Calculated properties

crystal; space group; case; method; remark; result
Pca2₁ Hf0.5Zr0.5O2 with 18.8% Cr on cation sites, compensated by vacancies on 4.69% of O sites; -; stress-free, one quasi-random Hf13Zr13Cr6O61 cell, single domain, axis 1 the long one and 3 along the polarization as counted from fluorite; PBEsol; not checked against measurements; "stiffness tensor element c11 267 GPa; stiffness tensor element c22 334 GPa; stiffness tensor element c33 310 GPa; stiffness tensor element c23 102 GPa; stiffness tensor element c13 80 GPa; stiffness tensor element c12 110 GPa"
InGaZnO4 (amorphous, low density, 5.53 g/cm³); -; O atom (bonded to 3 In and 1 Ga at 1.89 to 2.26 Å), defect-free, quenched sample 3; LAK on r2SCAN geometries; "such values missed their lab check; a learned potential made the glass"; NQCC C_Q for ¹⁷O 2.03 MHz
monoclinic zirconium dioxide; -; Zr-site Si, charge -1, spin 1/2, about C1 symmetry, nucleus: O with 3 Zr at 2.08 to 2.18 Å, 2.69 Å from the atom with the most spin; r2SCAN on HSE06 geometries; in a test radical the isotropic part was over 25% off the all-electron value; "isotropic hyperfine parameter a for ¹⁷O -27.3 MHz; ¹⁷O dipolar hyperfine coupling T (A∥ = a_iso + 2T) -3.32 MHz"
monolayer CuInP2S6 in the CuInP2S6-type structure; -; at +4% biaxial strain, in a form with no polar shift, on the polar form's lattice; r2SCAN+rVV10; not checked against measurements; energy measured from the polar state 380.16 meV per 10-atom cell
Cu–Hf pair (neutral atoms, isolated); -; lowest electronic state found, spin-unrestricted; scalar-relativistic ωB97M-V; unlike r2SCAN's; net unpaired electron count at an internuclear distance of 0.4 Å 1
amorphous In-Ga-Zn-O (In:Ga:Zn = 1:2:1); -; O atom (bonded to 3 Ga at 1.85 to 1.92 Å), defect-free, quenched sample 2; LAK on r2SCAN geometries; "such values missed their lab check; a learned potential made the glass"; NQCC C_Q for ¹⁷O 3.89 MHz
bare anatase TiO2(101) surface; -; "etch step *TiCl3 + HCl(g) → *TiCl3-Cl + H (on 1 O) (HCl splitting its H-Cl bond; once the site has reacted with 3 HCl), 1.16 nm² cell"; rev-vdW-DF2//r2SCAN+rVV10; "not checked against measurements; a higher saddle may lie on the way; a lower path may exist; other bonds change too; the product isn't quite the equation's; the saddle covers only a later part of the step; the saddle covers only part of the step; the saddle may be that of another motion"; barrier height for the reverse reaction 0.58 eV
Ni2YP2; #139; r2SCAN structure; PBEsol + Boltzmann transport with a constant mean free path; the same calculation in r2SCAN missed its lab check; "ordinary low-field Hall coefficient R_H for B ∥ a at 295 K (negative for electrons) 2.67 ×10⁻¹⁰ m³/C; low-field ordinary R_H (295 K, H ∥ c) 3.31 ×10⁻¹⁰ m³/C; ordinary R_H at 295 K (low-field limit, directional average, negative if electron-like) 2.88 ×10⁻¹⁰ m³/C"
amorphous In-Ga-Zn-O (In:Ga:Zn = 1:1:2); -; "Ga atom (bonded to 4 O; 3.72 Å from the defect) at an O vacancy (charge 0; the missing O was bonded to 1 In, 1 Ga and 2 Zn; nearest metals Zn at 1.6 Å, Zn at 1.7 Å, In at 2.1 Å, Ga at 2.9 Å and Ga at 3.7 Å)"; r2SCAN; "not checked against measurements; a learned potential made the glass; includes a lasting rearrangement of the glass; with the core hole its sign may differ"; "Ga 1s binding energy shift in the initial-state approximation, relative to the Ga mean in the pristine film -0.04 eV; initial-state Ga 1s core-level binding energy shift relative to the same atom in the defect-free structure 0.06 eV"
gaseous Co(acac)2⁻; -; anion of: bis(acetylacetonato)cobalt; ωB97M-V//ωB97X-D3(BJ); a ground state's spin is unsure; spin multiplicity of the ground state 3
Si(100)-(2×1), with one H on each dimer atom; -; "band of the rock of CH3 bonded to N (mixed with the rock of CH3 bonded to C; the higher in wavenumber of 2 such; one mode per cell) at the reacting site after the step Si-H* + Hf(NEtMe)4 → Si-NEtMe* + HfH(NEtMe)3, 1.2 nm² cell"; r2SCAN+rVV10; the product may have lower forms; fraction of the band's vibrational character from the assigned motion 32 %
free-standing (110) film of 14 cation layers cut from zinc blende (F-43m) ZnO; -; indexed on a 4.5 × 4.5 × 4.5 Å cell, bare; r2SCAN+rVV10; not checked against measurements; average bond distance in metal layer 7 counting inward from the surface (mean of top and bottom) 1.968 angstrom
amorphous Ta75Si25 with one added Rh atom; -; relaxed from the largest voids, mean over sites; PBEsol on r2SCAN geometries; "not checked against measurements; a learned potential made the glass"; dissolution energy relative to bulk Rh -0.13 eV
an isolated pair of neutral Ru and Re atoms; -; lowest electronic state found, spin-unrestricted; scalar-relativistic r2SCAN; -; "net unpaired electron count at an internuclear distance of 0.4 Å 3; net unpaired electron count at an internuclear distance of 0.45 Å 5; net unpaired electron count at an internuclear distance of 0.5 Å 5; net unpaired electron count at an internuclear distance of 0.6 Å 5; net unpaired electron count at an internuclear distance of 0.7 Å 5; net unpaired electron count at an internuclear distance of 0.9 Å 3"
oxygen vacancy near the a-Al2O3/a-In3GaZn2O8 interface; -; 2.6 Å into the amorphous In3GaZn2O8 from interface 1, total charge 0, reaction: the O vacancy + H2 → 2 H on its cations; r2SCAN; "one path at one site in one model; the reactants have a lower arrangement; not checked against measurements"; initial-state energy relative to the isolated neutral site and gas-phase H2 1.25 eV
InMe3 adsorbed on Si0.5Ge0.5(100)-(2×1), with one H on each dimer atom; -; coverage 0.82 per nm², intact; r2SCAN+rVV10; "one random arrangement of the alloy; at best metastable, as a reacted form is lower in r2SCAN+rVV10"; "net atoms-in-molecules (Bader) charge on the adsorbate -0.05 e; vacuum energy level shift on adsorption 0.15 eV"
wurtzite AlN; P63mc; C on N's site next to Ti on Al's site, in its lowest form at each charge; HSE06; not checked against measurements; "(+1/0) level relative to the valence band maximum 0.67 eV; linear pressure coefficient of ε(+1/0) − E_VBM 0 meV/GPa; rate of change with pressure of E_C − E_T for the (+1/0) level 44 meV/GPa"
amorphous In-Ga-Zn-O (In:Ga:Zn = 3:1:2); -; O atom (bonded to 1 In, 1 Ga and 1 Zn at 1.87 to 2.16 Å), defect-free, quenched sample 6; r2SCAN with semicore states; "such values missed their lab check; a learned potential made the glass"; NQCC C_Q for ¹⁷O 3.01 MHz
tungsten disilicide; #139; W-site Al; optB86b-vdW on r2SCAN geometries; "not checked against measurements; may not be converged with the cell's size"; solution energy of Al relative to bulk Al and bulk W 3.14 eV
single Au atom on a free-standing 1H-MoS2 sheet one layer thick, with one S vacancy on its upper face, stretched 6% biaxially; -; where it lands from above; r2SCAN+rVV10; -; "Bader charge of Au -0.28 e; μ_Au (Hirshfeld) 0.07 Bohr magnetons; total spin moment of the cell 1 Bohr magnetons; nearest-neighbor Au–Mo distance 2.72 angstrom"
polar orthorhombic (Pca21) HfO2 with C on 6.25% of the cation sites; -; stress-free, one quasi-random Hf30C2O64 cell; r2SCAN; not checked against measurements; "cell length a 5.242 angstrom; lattice parameter b 5.042 angstrom; c 5.059 angstrom"
stack of two antiparallel HfS2 monolayers slipping from the AbC AcB to the AbC BaC stacking sequence; -; under a vertical pressure of 2 GPa, sites lettered from the bottom, anions in capitals; optB86b-vdW; "the same calculation in r2SCAN+rVV10 missed its lab check; sensitive to the choice of valence shells"; shear domain wall width (Frenkel-Kontorova model) 3.45 nm
the aqueous half-reaction [Cu(OH)(H2O)5]⁺ + H⁺ + e⁻ ⇌ [Cu(H2O)4]⁺ + 2 H2O; -; -; LC-ωPBE-D3(BJ)/SMD//B3LYP-D4 with no outer waters; "the same calculation in ωB97M-V/SMD missed its lab check; the method's mean absolute error on like measurements is 0.44 V"; E⁰ vs. standard hydrogen electrode 1.13 V
Ru(0001) surface with a 1/4 ML p(2×2) oxygen adlayer in hcp hollow sites; -; "surface Ru atom (bonded to 9 Ru, and to Cl of the adsorbate; 1.2 Å below the adsorbate-free surface's top heavy atom; one of 3 alike) beside reacted SiHCl3 (split into Cl2Si (on O and Ru), H (on Ru) and Cl (on Ru)), coverage 0.99 per nm²"; PBEsol ΔSCF on r2SCAN+rVV10 geometries; "its lab check passed, but had no case like this; other products may be lower"; "Ru 3d5/2 BE (vs. E_F, one-point calibration to experiment) 279.77 eV; Ru 3d5/2 CLS relative to the substrate component -0.23 eV"
Ir(111) with a quarter monolayer of O adsorbed at fcc hollows in a (2×2) pattern; -; "Cl atom (bonded to Ta; Cl-Ta 2.28 Å; one of 2 alike) of intact adsorbed TaCl5, coverage 0.98 per nm²"; PBEsol ΔSCF on r2SCAN+rVV10 geometries; "its lab check passed, but had no case like this; at best metastable, as a reacted form is lower; a bond of the surface opens"; Cl 2p3/2 BE (vs. E_F, one-point calibration to experiment) 198.23 eV
adsorbed RhH(PF3)3 on Rh(111) with preadsorbed P at 5.1 atoms/nm²; -; 1.57 nm² cell; r2SCAN+rVV10//rev-vdW-DF2; "the same calculation in rev-vdW-DF2 missed its lab check on clean surfaces; the slab's lower magnetic state isn't used"; "E_f (vs. Rh(s), HF(g), PH3(g), H2(g)) -7.84 eV; ΔE_ads relative to the clean surface (positive = weaker adsorption) 1.34 eV"
fcc Cu asymmetric Σ75 grain boundary (3 -4 0)/(2 -11 10) (52.2°) with interstitial C; -; site ranked 10 of 70 from the most stable by a learned potential, 1.04 solute atoms per nm²; r2SCAN; -; "nearest-neighbor C-Cu distance (shortest) 2.01 angstrom; Bader partial charge on the C solute -0.99 e; V_Voronoi(C solute) 8.2 Å3"
an O vacancy near the interface of amorphous HfO2 on amorphous InGaZnO4; -; 2.0 Å into the amorphous InGaZnO4 from interface 2, at a site bonded to 2 Ga + 1 In + 1 Zn; r2SCAN; "one site in one model; shallow levels aren't counted; a nearby site is lower; a lower state of another sort isn't counted; a lower structure may be missing"; stable charge q between the valence and conduction band edges of a-InGaZnO4 2 e
reactant complex of the gas-phase abstraction Pt(CH3)2(cod) + H → Pt(cyclo[CH2CH2CHCHCH2CHCHCH])(CH3)2 + H2; -; "doublet; cod: 1,5-cyclooctadiene"; PBE0-D3(BJ)//ωB97X-D3(BJ); not checked against measurements; H_rel (298 K, separated reactants as zero) -92.4 kJ/mol
Cl substituting for Al at the coincidence interface of IrAl(110) with Ta-terminated WC-type TaN(0001); -; area per solute 1.14 nm², supercell with 9:16 surface cells, rotation angle 5.9°, in-plane strains in TaN of -0.4% and -4.2%; r2SCAN; "not checked against measurements; an idealized interface, with no sites tried inside the TaN"; ΔE_seg for the lowest-energy segregation site, bulk IrAl substitutional reference (negative = attractive) -2.37 eV
fluorine-on-oxygen substitutional defect in amorphous indium-gallium-zinc oxide (In:Ga:Zn molar ratio of 4:1:1); -; at an O site originally bonded to Ga at 1.82 Å, In at 2.11 Å, In at 2.17 Å, Fermi level at the conduction band minimum, against ½F2 and ½O2; r2SCAN; "a learned potential made the glass; not checked against measurements; one site in one model"; energy required to form the defect in charge state +1 -1.53 eV
Pca2₁ Hf0.5Zr0.5O2 with 6.25% Sr on cation sites, compensated by vacancies on 3.12% of O sites; -; (111) film at -2% biaxial strain, one quasi-random Hf15Zr15Sr2O62 cell; r2SCAN+rVV10; -; "cell volume normalised by the number of cation sites 33.41 Å3; d_polar, anion average, referenced to fluorite sites 0.269 angstrom; mean in-plane stress (tensile positive) -7.0 GPa"